DFT results

monoclinic As2SeS2 [P21/c, #14]
functional: perturbation theory (r²SCAN)
high-frequency dielectric constant ε∞ used in the AMSET calculation: 8.3

Te2Se [P21212], temperature: 300, bands: hse06, carriers: holes, doping: 19
functional: perturbation theory (r²SCAN)
high-frequency dielectric constant ε∞ used in the AMSET calculation: 10.4

SrZn2Sb2 [Pnma], temperature: 300, bands: hse06, carriers: electrons, doping: 19
functional: perturbation theory (r²SCAN)
high-frequency dielectric constant ε∞ used in the AMSET calculation: 15.4

Ga2Te5 [I4/m], temperature: 600, bands: hse06, carriers: electrons, doping: 19
functional: perturbation theory (r²SCAN)
high-frequency dielectric constant ε∞ used in the AMSET calculation: 13.1

TiFeIrAl [F-43m], temperature: 300, bands: hse06, carriers: electrons, doping: 19
functional: perturbation theory (r²SCAN)
high-frequency dielectric constant ε∞ used in the AMSET calculation: 28.5

zincblende BePo [F-43m, #216], temperature: 600, bands: hse06, carriers: electrons, doping: 19
functional: perturbation theory (r²SCAN)
high-frequency dielectric constant ε∞ used in the AMSET calculation: 8.4

cubic Rb4ZnGa12Sb4P6 [I-43m, #217], temperature: 600, bands: hse06, carriers: electrons, doping: 19
functional: perturbation theory (r²SCAN)
high-frequency dielectric constant ε∞ used in the AMSET calculation: 12.8

orthorhombic La2YAlTe6 [Cmc21, #36], temperature: 900, bands: hse06, carriers: holes, doping: 19
functional: perturbation theory (r²SCAN)
high-frequency dielectric constant ε∞ used in the AMSET calculation: 8.1

triclinic KMo2O4 [P1, #1], temperature: 900, bands: hse06, carriers: electrons, doping: 19
functional: perturbation theory (r²SCAN)
high-frequency dielectric constant ε∞ used in the AMSET calculation: 15.8

K2Zn3Sn2Sb6 [I-43m], temperature: 600, bands: hse06, carriers: holes, doping: 19
functional: perturbation theory (r²SCAN)
high-frequency dielectric constant ε∞ used in the AMSET calculation: 19.4

HgAl2SiSb4 [I-42m], temperature: 600, bands: hse06, carriers: electrons, doping: 19
functional: perturbation theory (r²SCAN)
high-frequency dielectric constant ε∞ used in the AMSET calculation: 14.1

rhombohedral Li3Zr4Ni4In3Pb [R3m, #160], temperature: 300, bands: hse06, carriers: electrons, doping: 19
functional: perturbation theory (r²SCAN)
high-frequency dielectric constant ε∞ used in the AMSET calculation: 22.3